| Compound | Method | Structural energy difference relative to the P4/mbm form [meV per atom] |
|---|---|---|
| D0c Pt3Al | PET-OMat-S (machine-learned potential) | 2.99 |